Calculated properties

With DFT (r2SCAN), we obtain for ordered AgIn0.5Ga0.5Te2 [I-4] a mean atomic volume of 32.3 Å³/atom.
With DFT (PBEsol), we obtain for a (110) slab of TiGeSi [F222] (4.2 Å thick film) an electronic density of states near the Fermi level (within about 0.2 eV) of 0.509 states/eV per atom.